Calculated properties

Formula; Space group; System; Method; Workfunction [eV]
Ti3VN4; Pm-3m; (100) surface, ending in TiVN2 over Ti2N2; r2SCAN; 2.99